r2SCAN+rVV10 predicts that Bi5Se8 (F-43m) (remark: the magnetic order is undecided) has a net magnetization of 0.06 μ_B/atom.
r2SCAN meta-GGA gives yttrium oxide fluoride (YOF) (P21/c) a net magnetization of 0.00 μ_B/atom.
r2SCAN meta-GGA gives TlHg2Nb3O10 (P3m1) a net magnetization of 0.00 μ_B/atom.
HSE06 hybrid DFT gives Li10Mg(PO4)4 (Pm) a net magnetization of 0.00 μ_B/atom.